Calculated properties

crystal  system  functional  remark  binding energy to the surface (negative if bound) [eV]
Mo(NMe2)4 adsorbed on α-cristobalite SiO2(101) with 4.9 single silanols per nm²  adsorbed without dissociation, 0.61/nm²  ωB97M-V//r²SCAN+rVV10  the same calculation in r2SCAN+rVV10 missed its lab check  -0.91
SiH₂Cl₂/Ge(100)-p(2×2), clean surface with buckled dimers  adsorbed without dissociation, 0.78/nm²  ωB97M-V//r²SCAN+rVV10  the same calculation in r2SCAN+rVV10 missed its lab check; at best metastable, as a reacted form is lower in r2SCAN+rVV10  -0.55